Relaxed structures from a DFT study of In at the Σ5 (210)[001] symmetric tilt grain boundary in fcc Rh

They can include metastable forms and reference structures, such as a clean host or a free molecule. Learned potentials proposed many of the starting structures, and made any amorphous part.

A periodic cell (InRh149), relaxed in r2SCAN with the first 25 atoms held:
150
Lattice="9.5015 -4.2492 0 0 8.4984 0 0 0 26.248" pbc="T T T"
Rh 6.651 -1.635 1.146
Rh 0.95 2.614 1.146
Rh 4.751 2.614 1.146
Rh 8.551 2.614 1.146
Rh 2.85 6.863 1.146
Rh 8.551 -3.368 1.787
Rh 2.85 0.881 1.787
Rh 6.651 0.881 1.787
Rh 0.95 5.13 1.787
Rh 4.751 5.13 1.787
Rh 8.551 -3.421 24.378
Rh 2.85 0.828 24.378
Rh 6.651 0.828 24.378
Rh 0.95 5.077 24.378
Rh 4.751 5.077 24.378
Rh 6.651 -1.704 25.025
Rh 0.95 2.545 25.025
Rh 4.751 2.545 25.025
Rh 8.551 2.545 25.025
Rh 2.85 6.794 25.025
Rh 0.95 0.021 26.214
Rh 4.751 0.021 26.214
Rh 8.551 0.021 26.214
Rh 2.85 4.27 26.214
Rh 6.651 4.27 26.214
Rh 4.751 -0.819 2.689
Rh 8.552 -0.819 2.69
Rh 2.851 3.43 2.69
Rh 6.651 3.431 2.689
Rh 0.95 7.679 2.691
Rh 6.65 -2.541 3.573
Rh 0.95 1.707 3.574
Rh 4.751 1.708 3.573
Rh 8.551 1.708 3.572
Rh 2.85 5.957 3.572
Rh 2.85 0.024 4.372
Rh 6.65 0.023 4.372
Rh 0.949 4.271 4.37
Rh 4.75 4.273 4.372
Rh 8.551 4.273 4.372
Rh 4.75 -1.682 5.239
Rh 8.551 -1.682 5.241
Rh 2.849 2.567 5.241
Rh 6.651 2.567 5.239
Rh 0.949 6.816 5.242
Rh 0.95 0.873 6.12
Rh 4.751 0.872 6.114
Rh 8.552 0.872 6.114
Rh 2.85 5.122 6.114
Rh 6.651 5.121 6.114
Rh 2.85 -0.817 6.902
Rh 6.651 -0.817 6.902
Rh 0.95 3.432 6.907
Rh 4.749 3.432 6.901
Rh 8.55 3.433 6.902
Rh 8.554 -2.517 7.788
Rh 2.848 1.732 7.788
Rh 6.651 1.733 7.786
Rh 0.95 5.987 7.777
Rh 4.751 5.981 7.786
Rh 4.748 0.027 8.642
Rh 8.553 0.031 8.647
Rh 2.849 4.281 8.647
Rh 6.653 4.276 8.642
Rh 0.95 0.027 8.657
Rh 6.644 -1.662 9.439
Rh 4.758 2.587 9.439
Rh 8.55 2.594 9.447
Rh 2.85 6.844 9.447
Rh 0.95 2.598 9.464
Rh 8.545 -3.387 10.343
Rh 2.855 0.862 10.343
Rh 6.647 0.862 10.329
Rh 0.95 5.141 10.34
Rh 4.754 5.112 10.329
Rh 8.521 -0.851 11.193
Rh 4.768 -0.825 11.233
Rh 2.881 3.399 11.191
Rh 6.633 3.424 11.233
Rh 0.95 7.639 11.247
Rh 6.643 -2.558 11.896
Rh 0.949 1.655 11.889
Rh 4.758 1.692 11.896
Rh 8.505 1.718 11.895
Rh 2.896 5.967 11.895
Rh 2.867 -0.009 13.087
Rh 6.651 -0.014 13.088
In 0.951 4.225 13.082
Rh 4.754 4.235 13.089
Rh 8.536 4.242 13.088
Rh 6.644 -2.6 14.273
Rh 0.951 1.621 14.276
Rh 4.757 1.649 14.273
Rh 8.506 1.681 14.274
Rh 2.896 5.93 14.274
Rh 4.77 -0.861 14.932
Rh 6.633 3.389 14.932
Rh 0.951 7.607 14.918
Rh 8.523 -0.884 14.971
Rh 2.881 3.364 14.97
Rh 8.548 -3.425 15.822
Rh 2.854 0.825 15.822
Rh 6.648 0.823 15.836
Rh 0.95 5.105 15.828
Rh 4.754 5.072 15.836
Rh 6.644 -1.705 16.725
Rh 4.758 2.544 16.725
Rh 0.95 2.557 16.701
Rh 8.551 2.553 16.717
Rh 2.85 6.803 16.718
Rh 0.951 -0.016 17.508
Rh 4.75 -0.017 17.523
Rh 8.553 -0.012 17.518
Rh 2.849 4.237 17.518
Rh 6.654 4.233 17.522
Rh 8.554 -2.562 18.378
Rh 2.848 1.687 18.378
Rh 6.651 1.688 18.38
Rh 0.95 5.942 18.39
Rh 4.751 5.937 18.38
Rh 2.852 -0.865 19.264
Rh 6.652 -0.866 19.263
Rh 0.95 3.384 19.258
Rh 4.75 3.383 19.263
Rh 8.55 3.384 19.264
Rh 0.951 0.822 20.043
Rh 4.751 0.821 20.049
Rh 8.552 0.821 20.049
Rh 2.851 5.071 20.049
Rh 6.652 5.07 20.048
Rh 4.751 -1.733 20.928
Rh 8.552 -1.732 20.926
Rh 2.851 2.517 20.926
Rh 6.652 2.517 20.928
Rh 0.951 6.766 20.925
Rh 2.85 -0.031 21.796
Rh 6.651 -0.03 21.795
Rh 0.95 4.217 21.797
Rh 4.751 4.219 21.795
Rh 8.552 4.219 21.796
Rh 6.651 -2.597 22.59
Rh 0.951 1.652 22.589
Rh 4.752 1.652 22.59
Rh 8.552 1.652 22.59
Rh 2.851 5.901 22.591
Rh 4.751 -0.871 23.479
Rh 8.552 -0.871 23.478
Rh 2.851 3.378 23.478
Rh 6.652 3.378 23.478
Rh 0.951 7.627 23.477

A periodic cell (InRh149), relaxed in r2SCAN with the first 25 atoms held:
150
Lattice="9.5015 -4.2492 0 0 8.4984 0 0 0 26.248" pbc="T T T"
Rh 6.651 -1.635 1.146
Rh 0.95 2.614 1.146
Rh 4.751 2.614 1.146
Rh 8.551 2.614 1.146
Rh 2.85 6.863 1.146
Rh 8.551 -3.368 1.787
Rh 2.85 0.881 1.787
Rh 6.651 0.881 1.787
Rh 0.95 5.13 1.787
Rh 4.751 5.13 1.787
Rh 8.551 -3.421 24.378
Rh 2.85 0.828 24.378
Rh 6.651 0.828 24.378
Rh 0.95 5.077 24.378
Rh 4.751 5.077 24.378
Rh 6.651 -1.704 25.025
Rh 0.95 2.545 25.025
Rh 4.751 2.545 25.025
Rh 8.551 2.545 25.025
Rh 2.85 6.794 25.025
Rh 0.95 0.021 26.214
Rh 4.751 0.021 26.214
Rh 8.551 0.021 26.214
Rh 2.85 4.27 26.214
Rh 6.651 4.27 26.214
Rh 4.751 -0.816 2.69
Rh 8.551 -0.816 2.69
Rh 2.851 3.433 2.69
Rh 6.651 3.433 2.691
Rh 0.95 7.682 2.69
Rh 6.65 -2.538 3.575
Rh 0.95 1.711 3.576
Rh 4.75 1.711 3.574
Rh 8.551 1.711 3.575
Rh 2.85 5.961 3.574
Rh 2.85 0.029 4.373
Rh 6.65 0.029 4.373
Rh 0.95 4.278 4.373
Rh 4.75 4.277 4.373
Rh 8.551 4.278 4.374
Rh 4.75 -1.676 5.242
Rh 8.551 -1.675 5.241
Rh 2.85 2.574 5.242
Rh 6.651 2.574 5.24
Rh 0.949 6.824 5.24
Rh 0.949 0.878 6.121
Rh 4.751 0.88 6.119
Rh 8.551 0.879 6.12
Rh 2.85 5.129 6.12
Rh 6.652 5.127 6.121
Rh 2.849 -0.809 6.906
Rh 6.652 -0.808 6.905
Rh 0.949 3.441 6.905
Rh 4.751 3.44 6.905
Rh 8.551 3.438 6.909
Rh 8.552 -2.506 7.787
Rh 2.849 1.742 7.786
Rh 6.652 1.743 7.786
Rh 0.949 5.992 7.786
Rh 4.753 5.992 7.786
Rh 0.947 0.038 8.658
Rh 4.749 0.04 8.651
Rh 8.552 0.043 8.655
Rh 2.852 4.289 8.651
Rh 6.655 4.288 8.658
Rh 6.653 -1.643 9.449
Rh 0.948 2.606 9.449
Rh 4.755 2.606 9.448
Rh 2.846 6.855 9.449
Rh 8.551 2.605 9.459
Rh 8.551 -3.364 10.345
Rh 2.841 0.882 10.334
Rh 6.645 0.881 10.34
Rh 0.955 5.13 10.341
Rh 4.76 5.131 10.334
Rh 4.74 -0.824 11.223
Rh 8.552 -0.817 11.246
Rh 2.861 3.425 11.223
Rh 6.652 3.43 11.252
Rh 0.948 7.678 11.252
Rh 6.657 -2.526 11.895
Rh 0.945 1.723 11.895
Rh 4.729 1.716 11.888
Rh 8.55 1.694 11.893
Rh 2.871 5.965 11.888
Rh 6.54 0.028 13.019
Rh 1.063 4.278 13.02
Rh 2.876 -0.046 13.079
Rh 4.727 4.201 13.08
Rh 8.552 4.287 13.07
Rh 8.551 1.772 14.248
Rh 6.555 -2.668 14.262
Rh 1.045 1.58 14.262
Rh 4.736 1.641 14.277
Rh 2.864 5.889 14.277
In 8.551 -0.9 14.645
Rh 4.757 -0.879 14.921
Rh 2.844 3.37 14.923
Rh 6.628 3.364 14.919
Rh 0.975 7.612 14.92
Rh 8.551 -3.462 15.809
Rh 6.655 0.833 15.822
Rh 0.946 5.081 15.822
Rh 2.873 0.814 15.853
Rh 4.728 5.063 15.854
Rh 6.647 -1.717 16.707
Rh 0.953 2.532 16.707
Rh 4.748 2.545 16.718
Rh 8.551 2.519 16.722
Rh 2.854 6.794 16.718
Rh 0.95 -0.029 17.507
Rh 4.76 -0.033 17.516
Rh 8.551 -0.029 17.513
Rh 2.841 4.216 17.516
Rh 6.652 4.221 17.507
Rh 8.551 -2.571 18.364
Rh 2.855 1.676 18.389
Rh 6.654 1.673 18.381
Rh 0.947 5.923 18.381
Rh 4.745 5.925 18.389
Rh 2.849 -0.874 19.263
Rh 6.655 -0.877 19.253
Rh 0.946 3.373 19.253
Rh 4.752 3.375 19.262
Rh 8.551 3.375 19.265
Rh 0.949 0.814 20.041
Rh 4.751 0.813 20.038
Rh 2.85 5.063 20.039
Rh 6.653 5.063 20.041
Rh 8.552 0.818 20.06
Rh 4.751 -1.737 20.928
Rh 8.552 -1.737 20.922
Rh 2.85 2.512 20.928
Rh 6.648 2.513 20.928
Rh 0.953 6.762 20.929
Rh 2.85 -0.035 21.796
Rh 6.649 -0.036 21.795
Rh 0.951 4.213 21.795
Rh 4.75 4.215 21.795
Rh 8.551 4.216 21.795
Rh 6.651 -2.6 22.587
Rh 0.951 1.65 22.588
Rh 4.752 1.648 22.588
Rh 8.552 1.647 22.585
Rh 2.85 5.897 22.589
Rh 4.75 -0.873 23.479
Rh 8.552 -0.875 23.479
Rh 2.852 3.376 23.478
Rh 6.651 3.377 23.479
Rh 0.95 7.626 23.479

A periodic cell (InRh149), relaxed in r2SCAN with the first 25 atoms held:
150
Lattice="9.5015 -4.2492 0 0 8.4984 0 0 0 26.248" pbc="T T T"
Rh 6.651 -1.635 1.146
Rh 0.95 2.614 1.146
Rh 4.751 2.614 1.146
Rh 8.551 2.614 1.146
Rh 2.85 6.863 1.146
Rh 8.551 -3.368 1.787
Rh 2.85 0.881 1.787
Rh 6.651 0.881 1.787
Rh 0.95 5.13 1.787
Rh 4.751 5.13 1.787
Rh 8.551 -3.421 24.378
Rh 2.85 0.828 24.378
Rh 6.651 0.828 24.378
Rh 0.95 5.077 24.378
Rh 4.751 5.077 24.378
Rh 6.651 -1.704 25.025
Rh 0.95 2.545 25.025
Rh 4.751 2.545 25.025
Rh 8.551 2.545 25.025
Rh 2.85 6.794 25.025
Rh 0.95 0.021 26.214
Rh 4.751 0.021 26.214
Rh 8.551 0.021 26.214
Rh 2.85 4.27 26.214
Rh 6.651 4.27 26.214
Rh 4.75 -0.819 2.689
Rh 8.551 -0.822 2.689
Rh 2.852 3.43 2.689
Rh 6.651 3.43 2.689
Rh 0.95 7.679 2.689
Rh 6.65 -2.543 3.575
Rh 0.95 1.707 3.575
Rh 4.751 1.705 3.574
Rh 8.551 1.704 3.577
Rh 2.85 5.955 3.574
Rh 2.85 0.022 4.372
Rh 6.648 0.02 4.371
Rh 0.951 4.27 4.372
Rh 4.75 4.271 4.372
Rh 8.551 4.272 4.373
Rh 4.751 -1.684 5.239
Rh 8.551 -1.684 5.245
Rh 2.849 2.565 5.239
Rh 6.647 2.566 5.239
Rh 0.952 6.815 5.239
Rh 0.948 0.868 6.121
Rh 4.751 0.867 6.124
Rh 8.551 0.873 6.102
Rh 2.85 5.117 6.124
Rh 6.653 5.117 6.121
Rh 2.848 -0.822 6.902
Rh 6.655 -0.824 6.91
Rh 0.946 3.425 6.91
Rh 4.752 3.428 6.903
Rh 8.551 3.428 6.9
Rh 8.552 -2.521 7.802
Rh 2.856 1.725 7.776
Rh 6.655 1.723 7.785
Rh 0.946 5.972 7.785
Rh 4.745 5.974 7.777
Rh 4.759 0.015 8.648
Rh 2.841 4.264 8.648
Rh 0.948 0.019 8.659
Rh 8.551 0.02 8.651
Rh 6.653 4.269 8.659
Rh 4.749 2.591 9.446
Rh 8.551 2.565 9.443
Rh 2.852 6.84 9.447
Rh 6.647 -1.669 9.456
Rh 0.953 2.58 9.456
Rh 2.873 0.859 10.309
Rh 6.653 0.876 10.345
Rh 0.947 5.125 10.345
Rh 4.728 5.108 10.309
Rh 8.55 -3.417 10.357
Rh 4.751 -0.84 11.241
Rh 2.849 3.409 11.24
Rh 6.627 3.405 11.247
Rh 0.974 7.655 11.247
In 8.551 -0.857 11.507
Rh 6.549 -2.62 11.906
Rh 1.051 1.629 11.905
Rh 4.738 1.684 11.893
Rh 8.552 1.823 11.925
Rh 2.863 5.933 11.894
Rh 2.87 -0.042 13.099
Rh 6.531 0.009 13.149
Rh 4.733 4.206 13.099
Rh 1.071 4.257 13.148
Rh 8.553 4.299 13.101
Rh 6.656 -2.573 14.278
Rh 8.551 1.638 14.271
Rh 0.945 1.676 14.278
Rh 4.727 1.673 14.282
Rh 2.873 5.922 14.282
Rh 4.74 -0.862 14.944
Rh 8.552 -0.859 14.922
Rh 2.862 3.387 14.944
Rh 6.657 3.388 14.909
Rh 0.946 7.637 14.91
Rh 8.551 -3.408 15.821
Rh 2.841 0.839 15.832
Rh 6.644 0.838 15.824
Rh 0.957 5.087 15.824
Rh 4.761 5.088 15.832
Rh 6.653 -1.689 16.717
Rh 0.947 2.56 16.718
Rh 4.754 2.56 16.716
Rh 8.551 2.556 16.702
Rh 2.846 6.809 16.716
Rh 0.947 -0.01 17.507
Rh 4.75 -0.008 17.515
Rh 8.551 -0.005 17.51
Rh 2.853 4.242 17.515
Rh 6.655 4.239 17.507
Rh 8.551 -2.555 18.38
Rh 2.849 1.693 18.381
Rh 6.652 1.694 18.38
Rh 0.949 5.943 18.38
Rh 4.752 5.943 18.381
Rh 2.85 -0.862 19.26
Rh 6.652 -0.86 19.261
Rh 0.949 3.389 19.26
Rh 4.751 3.388 19.26
Rh 8.551 3.386 19.254
Rh 0.95 0.824 20.042
Rh 4.751 0.826 20.044
Rh 8.552 0.825 20.044
Rh 2.85 5.075 20.044
Rh 6.652 5.073 20.042
Rh 4.751 -1.728 20.926
Rh 8.552 -1.728 20.927
Rh 2.851 2.521 20.926
Rh 6.652 2.521 20.927
Rh 0.95 6.771 20.927
Rh 2.85 -0.028 21.794
Rh 6.651 -0.027 21.795
Rh 0.95 4.222 21.794
Rh 4.751 4.222 21.794
Rh 8.551 4.222 21.793
Rh 6.651 -2.595 22.587
Rh 0.951 1.654 22.587
Rh 4.751 1.655 22.589
Rh 8.552 1.654 22.588
Rh 2.851 5.904 22.589
Rh 4.751 -0.869 23.478
Rh 8.552 -0.869 23.478
Rh 2.851 3.38 23.478
Rh 6.652 3.379 23.477
Rh 0.95 7.629 23.477

A periodic cell (InRh149), relaxed in r2SCAN with the first 25 atoms held:
150
Lattice="9.5015 -4.2492 0 0 8.4984 0 0 0 26.248" pbc="T T T"
Rh 6.651 -1.635 1.146
Rh 0.95 2.614 1.146
Rh 4.751 2.614 1.146
Rh 8.551 2.614 1.146
Rh 2.85 6.863 1.146
Rh 8.551 -3.368 1.787
Rh 2.85 0.881 1.787
Rh 6.651 0.881 1.787
Rh 0.95 5.13 1.787
Rh 4.751 5.13 1.787
Rh 8.551 -3.421 24.378
Rh 2.85 0.828 24.378
Rh 6.651 0.828 24.378
Rh 0.95 5.077 24.378
Rh 4.751 5.077 24.378
Rh 6.651 -1.704 25.025
Rh 0.95 2.545 25.025
Rh 4.751 2.545 25.025
Rh 8.551 2.545 25.025
Rh 2.85 6.794 25.025
Rh 0.95 0.021 26.214
Rh 4.751 0.021 26.214
Rh 8.551 0.021 26.214
Rh 2.85 4.27 26.214
Rh 6.651 4.27 26.214
Rh 4.751 -0.813 2.688
Rh 8.552 -0.814 2.689
Rh 2.85 3.435 2.688
Rh 6.651 3.436 2.688
Rh 0.95 7.683 2.689
Rh 6.65 -2.535 3.574
Rh 0.95 1.711 3.57
Rh 4.751 1.715 3.574
Rh 8.552 1.715 3.572
Rh 2.849 5.964 3.572
Rh 2.85 0.033 4.373
Rh 6.652 0.032 4.373
Rh 0.95 4.28 4.375
Rh 4.749 4.281 4.373
Rh 8.552 4.282 4.374
Rh 4.748 -1.67 5.238
Rh 8.549 -1.67 5.239
Rh 2.851 2.579 5.24
Rh 6.652 2.58 5.238
Rh 0.95 6.829 5.241
Rh 0.951 0.888 6.122
Rh 4.749 0.887 6.111
Rh 8.552 0.887 6.117
Rh 2.85 5.136 6.117
Rh 6.653 5.136 6.111
Rh 2.847 -0.8 6.906
Rh 6.649 -0.799 6.909
Rh 8.555 3.449 6.906
Rh 0.95 3.454 6.891
Rh 4.753 3.451 6.909
Rh 8.552 -2.499 7.788
Rh 2.851 1.75 7.788
Rh 6.654 1.754 7.778
Rh 0.951 6.001 7.791
Rh 4.749 6.003 7.778
Rh 4.763 0.043 8.632
Rh 6.639 4.292 8.632
Rh 0.95 0.058 8.675
Rh 8.544 0.052 8.655
Rh 2.857 4.301 8.655
Rh 0.95 2.633 9.408
Rh 6.649 -1.637 9.452
Rh 4.753 2.613 9.452
Rh 8.552 2.614 9.452
Rh 2.85 6.864 9.452
Rh 8.512 -3.381 10.328
Rh 2.889 0.869 10.327
Rh 6.63 0.919 10.326
Rh 4.773 5.168 10.325
Rh 0.95 5.109 10.354
Rh 8.473 -0.763 11.219
Rh 2.929 3.487 11.218
Rh 0.95 7.635 11.216
Rh 4.758 -0.802 11.259
Rh 6.644 3.447 11.259
Rh 6.651 -2.52 11.906
Rh 4.751 1.728 11.906
Rh 8.537 1.734 11.902
In 0.951 1.788 11.915
Rh 2.866 5.984 11.902
Rh 2.877 -0.053 13.139
Rh 6.641 -0.02 13.115
Rh 4.764 4.23 13.114
Rh 8.527 4.197 13.139
Rh 0.951 4.302 13.112
Rh 6.65 -2.617 14.278
Rh 4.751 1.633 14.278
Rh 8.544 1.623 14.284
Rh 2.856 5.872 14.284
Rh 0.949 1.591 14.371
Rh 4.759 -0.889 14.93
Rh 8.552 -0.891 14.919
Rh 2.852 3.358 14.918
Rh 6.645 3.36 14.93
Rh 0.951 7.595 14.926
Rh 8.533 -3.45 15.839
Rh 2.868 0.799 15.838
Rh 6.648 0.812 15.832
Rh 0.95 5.049 15.826
Rh 4.753 5.061 15.831
Rh 6.652 -1.719 16.714
Rh 0.95 2.539 16.744
Rh 4.75 2.531 16.714
Rh 8.55 2.528 16.717
Rh 2.851 6.777 16.717
Rh 0.951 -0.035 17.515
Rh 4.755 -0.037 17.519
Rh 8.55 -0.034 17.512
Rh 2.853 4.216 17.511
Rh 6.647 4.213 17.519
Rh 8.549 -2.58 18.387
Rh 2.853 1.67 18.387
Rh 6.65 1.67 18.384
Rh 0.95 5.919 18.382
Rh 4.751 5.919 18.384
Rh 2.85 -0.883 19.26
Rh 6.652 -0.883 19.262
Rh 0.95 3.368 19.261
Rh 4.749 3.367 19.262
Rh 8.552 3.366 19.26
Rh 0.951 0.806 20.046
Rh 4.752 0.806 20.047
Rh 8.553 0.807 20.046
Rh 2.85 5.056 20.045
Rh 6.651 5.055 20.047
Rh 4.751 -1.743 20.928
Rh 8.553 -1.743 20.93
Rh 2.85 2.507 20.93
Rh 6.652 2.506 20.928
Rh 0.951 6.755 20.928
Rh 2.85 -0.039 21.795
Rh 6.651 -0.039 21.796
Rh 0.95 4.211 21.796
Rh 4.75 4.21 21.795
Rh 8.552 4.21 21.795
Rh 6.651 -2.603 22.59
Rh 0.951 1.646 22.59
Rh 4.751 1.646 22.59
Rh 8.552 1.646 22.589
Rh 2.851 5.895 22.589
Rh 4.751 -0.874 23.478
Rh 8.552 -0.874 23.478
Rh 2.851 3.374 23.478
Rh 6.651 3.375 23.477
Rh 0.95 7.623 23.477

A periodic cell (InRh149), relaxed in r2SCAN with the first 25 atoms held:
150
Lattice="9.5015 -4.2492 0 0 8.4984 0 0 0 26.248" pbc="T T T"
Rh 6.651 -1.635 1.146
Rh 0.95 2.614 1.146
Rh 4.751 2.614 1.146
Rh 8.551 2.614 1.146
Rh 2.85 6.863 1.146
Rh 8.551 -3.368 1.787
Rh 2.85 0.881 1.787
Rh 6.651 0.881 1.787
Rh 0.95 5.13 1.787
Rh 4.751 5.13 1.787
Rh 8.551 -3.421 24.378
Rh 2.85 0.828 24.378
Rh 6.651 0.828 24.378
Rh 0.95 5.077 24.378
Rh 4.751 5.077 24.378
Rh 6.651 -1.704 25.025
Rh 0.95 2.545 25.025
Rh 4.751 2.545 25.025
Rh 8.551 2.545 25.025
Rh 2.85 6.794 25.025
Rh 0.95 0.021 26.214
Rh 4.751 0.021 26.214
Rh 8.551 0.021 26.214
Rh 2.85 4.27 26.214
Rh 6.651 4.27 26.214
Rh 4.751 -0.822 2.689
Rh 8.552 -0.822 2.689
Rh 2.851 3.427 2.689
Rh 6.651 3.427 2.69
Rh 0.95 7.675 2.69
Rh 6.651 -2.548 3.573
Rh 0.95 1.701 3.573
Rh 4.751 1.701 3.573
Rh 8.551 1.701 3.573
Rh 2.85 5.951 3.573
Rh 2.85 0.015 4.372
Rh 6.651 0.015 4.372
Rh 0.95 4.265 4.371
Rh 4.75 4.264 4.372
Rh 8.551 4.264 4.372
Rh 4.75 -1.693 5.24
Rh 8.552 -1.692 5.237
Rh 2.849 2.557 5.237
Rh 6.651 2.556 5.24
Rh 0.95 6.806 5.24
Rh 0.95 0.857 6.116
Rh 4.751 0.857 6.115
Rh 8.553 0.858 6.117
Rh 2.85 5.107 6.117
Rh 6.651 5.106 6.115
Rh 2.85 -0.834 6.905
Rh 6.652 -0.834 6.902
Rh 0.95 3.416 6.904
Rh 4.75 3.415 6.902
Rh 8.552 3.415 6.905
Rh 8.549 -2.534 7.779
Rh 2.854 1.715 7.779
Rh 6.651 1.714 7.782
Rh 0.951 5.965 7.784
Rh 4.752 5.963 7.782
Rh 4.755 0.007 8.646
Rh 6.648 4.256 8.646
Rh 0.95 0.009 8.65
Rh 8.55 0.009 8.653
Rh 2.853 4.259 8.653
Rh 0.951 2.582 9.42
Rh 8.551 2.57 9.447
Rh 2.852 6.819 9.447
Rh 6.651 -1.677 9.45
Rh 4.751 2.573 9.45
Rh 8.532 -3.413 10.327
Rh 2.869 0.837 10.326
Rh 6.648 0.849 10.333
Rh 0.95 5.087 10.338
Rh 4.754 5.099 10.334
Rh 4.757 -0.854 11.235
Rh 8.551 -0.857 11.247
Rh 2.852 3.392 11.246
Rh 6.644 3.395 11.234
Rh 0.95 7.629 11.241
Rh 0.951 1.629 11.794
Rh 6.649 -2.575 11.89
Rh 4.753 1.674 11.89
Rh 8.546 1.662 11.884
Rh 2.856 5.912 11.884
Rh 2.881 -0.049 13.036
Rh 8.522 4.199 13.035
Rh 6.64 -0.018 13.061
Rh 4.763 4.231 13.062
Rh 0.951 4.297 13.055
Rh 6.652 -2.564 14.263
Rh 4.747 1.685 14.263
Rh 8.534 1.695 14.265
In 0.948 1.756 14.252
Rh 2.866 5.943 14.265
Rh 4.759 -0.838 14.906
Rh 8.472 -0.797 14.943
Rh 6.644 3.412 14.906
Rh 2.929 3.451 14.943
Rh 0.951 7.599 14.949
Rh 8.514 -3.42 15.838
Rh 2.886 0.829 15.837
Rh 6.629 0.88 15.838
Rh 0.949 5.07 15.81
Rh 4.772 5.129 15.838
Rh 6.649 -1.679 16.712
Rh 4.752 2.57 16.712
Rh 8.552 2.571 16.712
Rh 2.849 6.821 16.712
Rh 0.949 2.589 16.759
Rh 0.95 0.012 17.491
Rh 4.763 -0.001 17.532
Rh 8.544 0.007 17.51
Rh 6.638 4.248 17.532
Rh 2.857 4.256 17.51
Rh 8.551 -2.545 18.379
Rh 2.849 1.704 18.379
Rh 6.653 1.708 18.387
Rh 0.95 5.954 18.375
Rh 4.748 5.957 18.388
Rh 2.847 -0.85 19.259
Rh 6.648 -0.848 19.256
Rh 0.95 3.405 19.276
Rh 4.752 3.401 19.255
Rh 8.554 3.399 19.259
Rh 0.95 0.837 20.041
Rh 8.551 0.836 20.046
Rh 2.851 5.085 20.046
Rh 4.749 0.836 20.052
Rh 6.652 5.085 20.052
Rh 4.749 -1.72 20.93
Rh 8.55 -1.721 20.928
Rh 2.852 2.528 20.927
Rh 6.652 2.529 20.93
Rh 0.95 6.778 20.926
Rh 2.85 -0.022 21.794
Rh 6.652 -0.023 21.795
Rh 0.95 4.226 21.792
Rh 4.749 4.227 21.794
Rh 8.552 4.228 21.794
Rh 6.65 -2.591 22.589
Rh 0.95 1.656 22.593
Rh 4.751 1.659 22.589
Rh 8.552 1.659 22.591
Rh 2.85 5.908 22.591
Rh 4.752 -0.866 23.48
Rh 8.552 -0.866 23.479
Rh 2.851 3.383 23.479
Rh 6.651 3.383 23.479
Rh 0.951 7.631 23.479
